GGA-PBE gives In4GaAlP6 (Pm) (+3% uniaxial strain along [100]) an energy relative to the unstrained cell of 6.384 meV/atom and a uniaxial stress, positive in tension of 2.825 GPa. WC gives WC-type VC (+2% biaxial strain in the (0001) plane, other dimensions held) (remark: without LO-TO splitting) a highest zone-center phonon of 491 cm-1. r²SCAN gives ZrNbN2 (R-3m) (remark: doubtful) an energy relative to the P4/mmm order of -25.73 meV/atom. optB88-vdW gives Sc2AlSb3 (P-6m2) a density of states within about 0.2 eV of the Fermi level of 0.310 states/eV per atom. DFT-LDA gives Si6C5Ge (Cm) a density of states within about 0.4 eV of the Fermi level of 0.079 states/eV per atom. AM05 predicts that cubic BaPbO3 (remark: doubtful) has a density of states within about 0.2 eV of the Fermi level of 0.123 states/eV per atom. GGA-PBE gives YScGaN3 (I4mm) (on the lattice of YScInN3) (remark: without LO-TO splitting) a highest zone-center phonon of 568 cm-1. MACE-MPA-0+D3(BJ) (machine-learned potential) predicts that In3As2Sb (Pm) has a volume of 31 Å³/atom. GGA-PBEsol predicts that K2ClBr (R-3m) has a volume of 33 Å³/atom. SevenNet-0 (machine-learned potential) gives KPtIn (F-43m) a longitudinal speed of sound in a polycrystal of 3.075 km/s, a transverse speed of sound in a polycrystal of 1.655 km/s and an elastic Debye temperature of 181.4 K. MACE-MPA-0 (machine-learned potential) gives Na3FeO4 (Pmn21) (+0.8% biaxial strain in the (001) plane) an energy relative to the unstrained cell of 0.372 meV/atom and a mean in-plane stress, positive in tension of 0.565 GPa. RPBE predicts that SrAl2ZrO6 (Imm2) (+0.8% biaxial strain in the (001) plane) (remark: doubtful) has a hole mass (harmonic mean over directions) of 1.311 m_e.